DFT results

At the r2SCAN meta-GGA level, RhSiAs (space group P21/c) shows a density of 7.09 g/cm³, an energy above competing phases of 123 meV/atom, a cohesive energy of 4.81 eV/atom and a states at Fermi level of 0.26 per eV per atom.

According to DFT (PBE), CsIr2Si2 (space group I4/mmm) has a density of 7.73 g/cm³, an energy above competing phases of 122 meV/atom, a cohesive energy of 5.32 eV/atom and a states at Fermi level of 0.54 per eV per atom.

According to rev-vdW-DF2, tetragonal double perovskite Sr2GaSbO6 has a density of 6.18 g/cm³. In the lab, it shows a density of 6.22 g/cm³ (tetragonal).

According to r²SCAN+rVV10, Hf3Mo (space group Fm-3m) has a density of 13.30 g/cm³, an energy above competing phases of 205 meV/atom, a cohesive energy of 6.37 eV/atom and a states at Fermi level of 1.33 per eV per atom.

According to r2SCAN meta-GGA, Eu2(CN2)F2 (space group P-3m1) has a density of 5.48 g/cm³, an energy above competing phases of 2 meV/atom and a cohesive energy of 5.62 eV/atom.

At the DFT (PBEsol) level, VRe2Si2 (space group I4/mmm) shows a density of 12.12 g/cm³ and a states at Fermi level of 0.59 per eV per atom.

At the r2SCAN meta-GGA level, ThOS (space group P4/nmm) shows a density of 8.68 g/cm³, an energy above competing phases of -110 meV/atom and a cohesive energy of 7.27 eV/atom. When it is measured, the density is 8.78 g/cm³ (tetragonal).

According to r2SCAN meta-GGA, Mg6In2Sn (space group P-62m) has a density of 4.02 g/cm³, an energy above competing phases of 46 meV/atom, a cohesive energy of 2.16 eV/atom and a states at Fermi level of 0.34 per eV per atom.

At the vdW-DF-cx level, ZnIn2O2Cl4 (space group C2/m) shows a density of 4.36 g/cm³ and an energy above competing phases of 13 meV/atom.

At the r2SCAN meta-GGA level, Ac2ThNi4 (space group P6/mmm) shows a density of 8.86 g/cm³, a cohesive energy of 4.79 eV/atom and a states at Fermi level of 0.89 per eV per atom.

At the r2SCAN meta-GGA level, Sc3RuPt2Sn3 (space group P-62m) shows a density of 9.54 g/cm³, an energy above competing phases of -8 meV/atom, a cohesive energy of 5.33 eV/atom and a states at Fermi level of 0.39 per eV per atom.

According to r2SCAN meta-GGA, KBaAs (space group F-43m) has a density of 3.51 g/cm³, an energy above competing phases of 19 meV/atom and a cohesive energy of 2.89 eV/atom.